| Crystal | Symmetry | Case | Theory | Remark | Result |
|---|---|---|---|---|---|
| monoclinic HgZn2Se3 | Cc | - | r²SCAN and r²SCAN+rVV10 | - | static permittivity 12.9 |
| monoclinic NaGaGe2O6 | C2/c | - | r²SCAN | - | isochoric specific heat at 298 K 0.550 J/(g K) |
| α-MgH2 | - | - | r²SCAN | - | mean on site force constant (Mg) 116 N/m; mean on site force constant (H) 67 N/m |
| D022 TaGa3 | - | holes in the valence band | r²SCAN with spin–orbit coupling | The undoped crystal's own electrons and holes change the coefficient by 10 μV/K or more up to 10²¹ per cm³ at 300 K, up to 10²¹ at 600 K and up to 10²¹ at 900 K, and the second set's often at heavier doping and lower temperature too. Those values, of which some even have their sign reversed, hang on the overlap, and on giving electrons and holes the same relaxation time. HSE06 gives these bands no gap | highest power factor over relaxation time (300 K) 1.9 ×10¹⁰ W/(m K² s); highest power factor over relaxation time (600 K) 3.6 ×10¹⁰ W/(m K² s); highest power factor over relaxation time (900 K) 2.2 ×10¹⁰ W/(m K² s) |